{"formula": "CaCo2Si2", "sg": "I4/mmm", "xc": "PBEsol", "remark": "not checked against measurements", "ballistic conductance per unit area across the (001) plane [×10¹⁵ S/m²]": 0.580, "ballistic conductance per unit area across the (100) plane [×10¹⁵ S/m²]": 0.465, "ballistic conductance per unit area across the (110) plane [×10¹⁵ S/m²]": 0.458, "ballistic conductance per unit area across the (101) plane [×10¹⁵ S/m²]": 0.487, "ballistic conductance per unit area across the (111) plane [×10¹⁵ S/m²]": 0.466, "average Sharvin conductance per unit area over all plane orientations [×10¹⁵ S/m²]": 0.504}
{"formula": "non-crystalline InGaZnO4 formed by cooling at 270 kelvin per picosecond", "case": "In atom (neighbours O at 2.08, 2.12, 2.21, 2.24, 2.28 and 2.31 Å; nearest metal In at 3.17 Å; 5.89 Å from the defect) at an O vacancy holding one H (charge 0; as H on metal; the missing O was bonded to 1 In, 1 Ga and 2 Zn; nearest metals Ga at 1.8 Å, Zn at 2.1 Å, In at 2.4 Å, Zn at 2.6 Å and Ga at 2.6 Å)", "xc": "LAK on r2SCAN geometries", "remark": "a learned potential made the glass; this form is never the stable one in HSE06", "l = 0 component of the spin population in the atom's PAW augmentation sphere [electrons]": 0.002, "p-orbital spin population in the atom's PAW sphere [electrons]": 0.001, "d component of the site-projected spin magnetisation (PAW sphere) [electrons]": 0.001}
{"formula": "gas-phase reaction InMe2(NEtMe) → InMe2(NHMe) + C2H4", "xc": "CCSD(T)//PBE0-D3(BJ)", "remark": "not checked against measurements", "ΔH_rxn at 298 K [kJ mol⁻¹]": 76.9}
{"formula": "hydroxylated anatase TiO2(001) at a terminal OH coverage of 4.7 nm⁻²", "case": "N atom (in C11H24HfN3; bonded to H, 2 C and Hf) of reacted HfCp(NMe2)3 (turned into C11H24HfN3 (with H from the slab, on O)), surface coverage 0.78 nm⁻²", "xc": "r2SCAN ΔSCF on r2SCAN+rVV10 geometries", "remark": "its lab check passed, but had no case like this; the real surface's full reconstruction is left out; other products may be lower", "BE(N 1s) relative to E_vac of the surface prior to adsorption (single-line experimental calibration) [eV]": 405.05}
{"formula": "dissociation of adsorbed CH3C(C)OH into adsorbed CH3C(C)O and H on Ru(0001)", "xc": "RPBE//rev-vdW-DF2", "Ea from the adsorbed reactant [eV]": 0.57}
{"formula": "vacancy left by removing one Si atom from the Si-terminated (111) surface of B20 RhSi", "case": "ideal bulk truncation, energetically most favorable termination", "xc": "r2SCAN", "remark": "this method missed its lab check on pure metals' adatoms; this ideal face wouldn't be stable in equilibrium", "diffusion barrier Em [eV]": 1.04, "Arrhenius activation energy for diffusion (formation + migration), stoichiometric material at 300 °C [eV]": 1.46}
{"formula": "the reaction SiH2F* → SiHF* + H* on Mo(321)", "xc": "rev-vdW-DF2", "remark": "not checked against measurements", "reaction energy for separately adsorbed reactants and products [eV]": -0.36}
{"formula": "non-crystalline In–Ga–Zn oxide with [In]:[Ga]:[Zn] = 1:3:6", "case": "O atom (neighbours Ga at 1.87 Å (which has 4 O), Zn at 1.92 Å (3 O), Zn at 1.95 Å (4 O), Zn at 2.14 Å (4 O)), defect-free quenched configuration #2, spectral broadening 1 eV, measured ZnO peak used as the energy calibration standard", "xc": "LAK with a full core hole on r2SCAN geometries", "remark": "not checked against measurements; a learned potential made the glass", "absolute height of the 1st of 2 peaks in the oxygen K-edge absorption spectrum [Mb]": 1.25, "maximum cross-section σ_max of O K-edge absorption peak 2 of 2 [Mb]": 0.47}